Computed values

r2SCAN+U gives Ca2BiMnO6 (P21/m) an AFM–PM transition temperature TN of 49 K, a MFA critical temperature Tc of 77 K, a Weiss temperature θW of 36 K, a total magnon bandwidth W_mag of 16 meV, a maximum magnon velocity v_max of 2.9 km/s and a magnon velocity (minimum) of 1.2 km/s. r2SCAN+U+rVV10 gives Mg2CrBr6 (C2/m, no. 12) an AFM–PM transition temperature TN of 8.6 K, a MFA critical temperature Tc of 34 K, a Weiss temperature θW of 31 K, a total magnon bandwidth W_mag of 9.2 meV, a maximum magnon velocity v_max of 0.42 km/s and a magnon velocity (minimum) of 0.11 km/s. r2SCAN+U gives MnFeSi2O6 (C2/c, no. 15) an AFM–PM transition temperature TN of 25 K, a MFA critical temperature Tc of 62 K, a Weiss temperature θW of -56 K, a total magnon bandwidth W_mag of 8.0 meV, a maximum magnon velocity v_max of 2.6 km/s and a magnon velocity (minimum) of 0.72 km/s. r2SCAN+U+rVV10 predicts that V2O3F3 (Cm, no. 8) has an AFM–PM transition temperature TN of 5.9 K, a MFA critical temperature Tc of 8.5 K, a Weiss temperature θW of 5.9 K, a total magnon bandwidth W_mag of 8.2 meV, a maximum magnon velocity v_max of 0.98 km/s and a magnon velocity (minimum) of 0.44 km/s.